Computed values

Compound & Symmetry & Method & Optical dielectric constant & Real refractive index (589 nm) & Long-wavelength refractive-index anisotropy & Birefringence value (Δn) at λ = 589 nm & E$_{onset}$ (direct absorption, α = 1/μm) [eV] & Theoretical optical absorption onset relative to E$_{g}$ [eV] \\
\hline
RbAg2TeCl8 & P-1 & r2SCAN+rVV10 shifted to the HSE06 gap & 46.2 & 2.02 & 8.901 & 0.305 & 0.24 & 0.00 \\
C$_{46}$H$_{26}$Cl$_{6}$ & P$\bar{1}$, #2 & r2SCAN+rVV10 shifted to the HSE06 gap & 13.1 & 2.11 & 3.537 & 1.062 & 0.44 & 0.01 \\